Mg3Nb2O8 (C2/m) | r²SCAN | ΔEf: -3.0 eV atom⁻¹
LaZnAuAg (R3m) | r²SCAN | theoretical energy band gap: 0.0 eV
RbMoTeO6 (P312), +1% uniaxial strain along [0001] | PBEsol | DOS within ~0.2 eV of EF: 0.194 states/eV per atom | ΔE vs. the undeformed cell: 0.169 meV per atom | σ_uniaxial (tensile > 0): 0.299 GPa
ScIn2Ga2N5 (Imm2) | PBEsol | theoretical smallest valence-to-conduction band gap at the same k-point: 0.886 eV
MnRhPtAl (F-43m) | r2SCAN+rVV10 | magnetic moment per atom: 1.2 μ_B/atom
LaScGa2 (Fm-3m) | PET-OMAD-S (machine-learned potential) | G_VRH: 24.82 GPa | VRH-averaged elastic modulus E: 66.36 GPa | single-crystal elastic constant C11: 81.56 GPa | single-crystal elastic constant C12: 60.83 GPa | single-crystal elastic constant C44: 43.94 GPa | polycrystalline Poisson's ratio ν (Hill average): 0.337
Hf4GeC2P (P-6m2) | rev-vdW-DF2 | DOS within ~0.2 eV of EF: 0.312 states/eV per atom
GeSi3 (P-4m2) | LDA | theoretical smallest valence-to-conduction band gap at the same k-point: 0.490 eV
Ti4AuSiN2 (P-6m2) | HSE06 (remark: without LO-TO splitting) | highest Γ-point phonon frequency: 596 cm⁻¹
Ba2SrSeO6 (Fm-3m) | PET-OMAD-S (machine-learned potential) | average volume per atom: 15 Å³ per atom
LaNiCuGa (R3m), +3% uniaxial strain along [1-100] | HSE03 | DOS within ~0.2 eV of EF: 0.636 states/eV per atom | average electron speed at the Fermi level: 4.303 10⁵ m/s | ΔE vs. the undeformed cell: 4.281 meV per atom | σ_uniaxial (tensile > 0): 2.508 GPa
Tl2SnTe (I-42d), on the lattice of In2SnTe | r²SCAN | mean NN distance: 2.835 Å | average Tl-site bond length (4 nearest neighbors): 2.877 Å
TiCuAl6 (Fm-3m) | LDA | average volume per atom: 15 Å³ per atom
HgF (I4/mmm), at 8 GPa | HSE06+D3 (remark: doubtful: two programs disagree under rVV10) | theoretical energy band gap: 1.2 eV
Sc2S3 (R-3), at 2 GPa | r2SCAN+D3(BJ) | theoretical energy band gap: 1.7 eV; vs lab value: Sc2S3 (Fddd) at ambient pressure: band gap = 2.8 eV
Ti4RuIrSi4 (C2/m) | PET-MAD-S 1.6 (machine-learned potential) | average volume per atom: 15 Å³ per atom